Computed values

amorphous ternary oxide containing indium and gallium in a mole ratio of 2 to 1, O atom (bonded to 4 In; 2.97 Å from the defect) at an O vacancy holding two H (charge +2; as one H on metal and a hydroxyl; the missing O was bonded to 2 In and 1 Ga; nearest metals Ga at 1.9 Å, In at 2.2 Å, In at 2.2 Å, In at 3.4 Å and In at 3.7 Å) | HSE06 on r2SCAN geometries (remark: such values missed their lab check; a learned potential made the glass) | ¹⁷O QCC (C_Q) -1.90 MHz
amorphous In-Ga oxide (In:Ga = 1:5), O atom (bonded to 3 Ga; 2.63 Å from the defect) at interstitial H (charge -1; as H on metal; nearest metals Ga at 1.6 Å, Ga at 2.1 Å, In at 2.9 Å, Ga at 3.0 Å and Ga at 3.0 Å) | r2SCAN (remark: such values missed their lab check; a learned potential made the glass; usually not the lowest form at this charge) | ¹⁷O QCC (C_Q) 5.65 MHz | ηQ 0.46
amorphous ternary oxide containing indium and zinc in a mole ratio of 2 to 1, O atom (bonded to 2 In and 2 Zn; 3.75 Å from the defect) at interstitial H (charge +1; as a hydroxyl; nearest metals Zn at 2.4 Å, Zn at 2.5 Å, Zn at 2.5 Å, In at 2.8 Å and Zn at 2.9 Å) | r2SCAN (remark: such values missed their lab check; a learned potential made the glass) | ¹⁷O QCC (C_Q) 1.59 MHz | ηQ 0.37
amorphous Ga₂O₃, O atom (bonded to 3 Ga; 3.46 Å from the defect) at an O vacancy (charge +2; the missing O was bonded to 4 Ga; nearest metals Ga at 2.1 Å, Ga at 2.2 Å, Ga at 2.3 Å, Ga at 2.5 Å and Ga at 3.4 Å) | HSE06 on r2SCAN geometries (remark: such values missed their lab check; a learned potential made the glass) | ¹⁷O QCC (C_Q) 6.12 MHz
amorphous Ga-Zn oxide (Ga:Zn = 5:1), O atom (bonded to 2 Ga and 1 Zn; 3.11 Å from the defect) at interstitial H (charge +1; as a hydroxyl; nearest metals Ga at 2.4 Å, Zn at 2.6 Å, Ga at 2.6 Å, Zn at 3.1 Å and Ga at 3.1 Å) | LAK on r2SCAN geometries (remark: such values missed their lab check; a learned potential made the glass; includes a lasting rearrangement of the glass) | ¹⁷O QCC (C_Q) 5.61 MHz
amorphous ternary oxide containing gallium and zinc in a mole ratio of 2 to 1, O atom (bonded to 2 Ga and 1 Zn; to 3 Ga without the defect; 3.86 Å from the defect) at interstitial H (charge -1; as a hydroxyl; nearest metals Ga at 2.3 Å, Zn at 2.5 Å, Ga at 2.7 Å, Zn at 2.8 Å and Ga at 2.9 Å) | HSE06 on r2SCAN geometries (remark: such values missed their lab check; a learned potential made the glass; metals trap two of the electrons) | ¹⁷O QCC (C_Q) 5.73 MHz
amorphous ternary oxide containing indium and zinc in a mole ratio of 5 to 1, O atom (of a hydroxyl; neighbours Zn at 2.01 Å (which has 4 O), In at 2.17 Å (5 O); H at 0.968 Å; 0.97 Å from the defect) at interstitial H (charge +1; as a hydroxyl; nearest metals Zn at 2.4 Å, In at 2.7 Å, In at 2.8 Å, In at 3.0 Å and In at 3.5 Å) | HSE06 on r2SCAN geometries (remark: such values missed their lab check; a learned potential made the glass) | ¹⁷O QCC (C_Q) -5.83 MHz | ηQ 0.52
amorphous ternary oxide containing indium and zinc in a mole ratio of 1 to 3, O atom (bonded to 3 In and 1 Zn; 3.50 Å from the defect) at an O vacancy with one H 2.4 Å away (charge -1; as H on metal; the missing O was bonded to 1 In and 3 Zn; the metals nearest to the vacant site are In at 1.7 Å, Zn at 1.8 Å, Zn at 2.0 Å, Zn at 2.3 Å and In at 3.3 Å) | r2SCAN (remark: such values missed their lab check; a learned potential made the glass; it may ionize in a larger cell; metals trap two of the electrons, and in HSE06 such forms are almost never as stable as charge +1) | ¹⁷O QCC (C_Q) 3.97 MHz | ηQ 0.38
a-In–Ga–Zn–O with cation ratio In:Ga:Zn = 5:1:6, O atom (bonded to 2 In and 2 Zn; 3.22 Å from the defect) at an O vacancy with one H 2.1 Å away (charge -1; as H on metal; the missing O was bonded to 2 In and 2 Zn; the metals nearest to the vacant site are In at 1.4 Å, Zn at 2.2 Å, Zn at 2.6 Å, Zn at 2.7 Å and In at 2.7 Å) | LAK on r2SCAN geometries (remark: such values missed their lab check; a learned potential made the glass; the structure isn't a minimum in HSE06; it may ionize in a larger cell; metals trap two of the electrons, and in HSE06 such forms are almost never as stable as charge +1) | ¹⁷O QCC (C_Q) 2.46 MHz
low-density a-InGaZnO₄ (ρ = 5.24 g/cm³), O atom (bonded to 1 In and 2 Zn; 3.72 Å from the defect) at interstitial H (charge +1; as a hydroxyl; nearest metals Zn at 2.5 Å, Zn at 2.6 Å, Ga at 3.3 Å, Zn at 3.4 Å and In at 3.4 Å) | HSE06 on r2SCAN geometries (remark: such values missed their lab check; a learned potential made the glass; includes a lasting rearrangement of the glass) | ¹⁷O QCC (C_Q) 5.33 MHz
amorphous In-Ga-Zn oxide (In:Ga:Zn = 1:3:6), O atom (bonded to 1 Ga and 3 Zn; 3.65 Å from the defect) at an O vacancy holding one H (charge +1; as H on metal; the missing O was bonded to 1 Ga and 2 Zn; nearest metals Zn at 1.8 Å, Ga at 1.8 Å, Ga at 2.8 Å, Zn at 2.9 Å and Zn at 3.4 Å) | HSE06 on r2SCAN geometries (remark: such values missed their lab check; a learned potential made the glass) | ¹⁷O QCC (C_Q) 5.77 MHz
amorphous In-Ga-Zn oxide (In:Ga:Zn = 2:1:3), O atom (bonded to 1 In, 1 Ga and 1 Zn; to 2 In, 1 Ga and 1 Zn without the defect; 2.98 Å from the defect) at an O vacancy (charge +2; the missing O was bonded to 2 In and 1 Zn; nearest metals Zn at 2.4 Å, Zn at 2.6 Å, In at 2.7 Å, In at 3.0 Å and In at 3.1 Å) | LAK on r2SCAN geometries (remark: such values missed their lab check; a learned potential made the glass) | ¹⁷O QCC (C_Q) 3.52 MHz
amorphous ternary oxide containing gallium and zinc in a mole ratio of 1 to 2, O atom (bonded to 1 Ga and 2 Zn; to 2 Ga and 1 Zn without the defect; 3.71 Å from the defect) at interstitial H (charge -1; as a hydroxyl; nearest metals Zn at 2.3 Å, Zn at 2.4 Å, Zn at 2.4 Å, Zn at 2.7 Å and Ga at 2.9 Å) | r2SCAN (remark: such values missed their lab check; a learned potential made the glass; it may ionize in a larger cell; metals trap two of the electrons, and in HSE06 such forms are almost never as stable as charge +1; includes a lasting rearrangement of the glass) | ¹⁷O QCC (C_Q) 4.67 MHz | ηQ 0.64
amorphous ternary oxide containing indium and zinc in a mole ratio of 1 to 5, O atom (bonded to 3 In and 1 Zn; 3.03 Å from the defect) at an O vacancy holding one H (charge +1; as H on metal; the missing O was bonded to 2 In and 2 Zn; nearest metals Zn at 1.9 Å, In at 2.2 Å, In at 2.4 Å, Zn at 2.7 Å and Zn at 3.6 Å) | r2SCAN (remark: such values missed their lab check; a learned potential made the glass) | ¹⁷O QCC (C_Q) 2.36 MHz | ηQ 0.89
amorphous ternary oxide containing indium and gallium in a mole ratio of 1 to 1, O atom (bonded to 1 In and 2 Ga; 3.40 Å from the defect) at an O vacancy holding two H (charge 0; as two H on metals; the missing O was bonded to 3 In and 1 Ga; nearest metals In at 1.9 Å, In at 2.1 Å, Ga at 2.4 Å, In at 2.5 Å and In at 3.9 Å) | r2SCAN (remark: such values missed their lab check; a learned potential made the glass) | ¹⁷O QCC (C_Q) 5.49 MHz | ηQ 0.18
a-In–Ga–Zn–O with cation ratio In:Ga:Zn = 1:2:1, O atom (bonded to 1 Ga and 2 Zn at 1.82 to 1.96 Å), defect-free, quenched sample 6 | r2SCAN with semicore states (remark: such values missed their lab check; a learned potential made the glass) | ¹⁷O QCC (C_Q) 4.49 MHz
a-In–Ga–Zn–O with cation ratio In:Ga:Zn = 1:1:4, O atom (bonded to 2 Ga and 2 Zn; to 2 Ga and 1 Zn without the defect; 2.56 Å from the defect) at an O vacancy holding one H (charge -1; as H on metal; the missing O was bonded to 2 Ga and 2 Zn; nearest metals Zn at 1.3 Å, Ga at 1.9 Å, Ga at 2.4 Å, Zn at 2.5 Å and Zn at 2.9 Å) | r2SCAN (remark: such values missed their lab check; a learned potential made the glass; metals trap two of the electrons, and in HSE06 such forms are almost never as stable as charge +1) | ¹⁷O QCC (C_Q) 3.96 MHz | ηQ 0.17
amorphous ternary oxide containing indium and zinc in a mole ratio of 1 to 2, O atom (bonded to 4 In; 2.70 Å from the defect) at interstitial H (charge -1; as H on metal; nearest metals Zn at 1.8 Å, In at 2.0 Å, Zn at 2.8 Å, Zn at 3.0 Å and In at 3.0 Å) | HSE06 on r2SCAN geometries (remark: such values missed their lab check; a learned potential made the glass; usually not the lowest form at this charge; the sign means little, as η is near 1) | ¹⁷O QCC (C_Q) -1.95 MHz
a-In–Ga–Zn–O with cation ratio In:Ga:Zn = 3:1:1, O atom (bonded to 4 In; 3.02 Å from the defect) at an O vacancy (charge +2; the missing O was bonded to 1 In, 1 Ga and 1 Zn; nearest metals In at 2.1 Å, Ga at 2.1 Å, Zn at 2.4 Å, In at 3.2 Å and Ga at 3.3 Å) | HSE06 on r2SCAN geometries (remark: such values missed their lab check; a learned potential made the glass) | ¹⁷O QCC (C_Q) 3.46 MHz
a-In–Ga–Zn–O with cation ratio In:Ga:Zn = 10:1:1, O atom (bonded to 2 In and 1 Ga; 2.87 Å from the defect) at interstitial H (charge -1; as H on metal; nearest metals In at 1.8 Å, In at 2.8 Å, Zn at 2.9 Å, Ga at 3.2 Å and In at 3.2 Å) | HSE06 on r2SCAN geometries (remark: such values missed their lab check; a learned potential made the glass; usually not the lowest form at this charge; includes a lasting rearrangement of the glass) | ¹⁷O QCC (C_Q) 6.00 MHz
a-In–Ga–Zn–O with cation ratio In:Ga:Zn = 5:1:3, O atom (bonded to 2 In and 2 Zn; 3.77 Å from the defect) at an O vacancy (charge +2; the missing O was bonded to 1 In and 3 Zn; nearest metals Zn at 2.2 Å, In at 2.2 Å, Zn at 2.3 Å, Zn at 2.3 Å and In at 2.8 Å) | HSE06 on r2SCAN geometries (remark: such values missed their lab check; a learned potential made the glass; the sign means little, as η is near 1) | ¹⁷O QCC (C_Q) 1.80 MHz
a-In–Ga–Zn–O with cation ratio In:Ga:Zn = 1:3:2, O atom (bonded to 1 In and 2 Ga; 3.61 Å from the defect) at interstitial H (charge +1; as a hydroxyl; nearest metals Zn at 2.2 Å, Zn at 2.4 Å, In at 2.6 Å, Zn at 2.6 Å and Ga at 2.9 Å) | HSE06 on r2SCAN geometries (remark: such values missed their lab check; a learned potential made the glass) | ¹⁷O QCC (C_Q) 5.97 MHz
a-In–Ga–Zn–O with cation ratio In:Ga:Zn = 1:4:1, O atom (bonded to 1 In, 1 Ga and 2 Zn; 3.93 Å from the defect) at interstitial H (charge -1; as H on metal; nearest metals Ga at 1.6 Å, Ga at 1.8 Å, Zn at 2.8 Å, Ga at 3.1 Å and In at 3.2 Å) | r2SCAN (remark: such values missed their lab check; a learned potential made the glass; usually not the lowest form at this charge) | ¹⁷O QCC (C_Q) 3.34 MHz | ηQ 0.59
amorphous ternary oxide containing gallium and zinc in a mole ratio of 1 to 1, O atom (bonded to 1 Ga and 3 Zn; 3.01 Å from the defect) at interstitial H (charge +1; as a hydroxyl; nearest metals Ga at 2.4 Å, Zn at 2.7 Å, Ga at 2.8 Å, Zn at 2.8 Å and Ga at 3.4 Å) | HSE06 on r2SCAN geometries (remark: such values missed their lab check; a learned potential made the glass) | ¹⁷O QCC (C_Q) 2.64 MHz